optPBE-vdW predicts that Pd₉MoMg₂ in P4/mmm has a mean density of states in a window of roughly ±0.4 eV centred on EF of 0.789 states/eV per atom.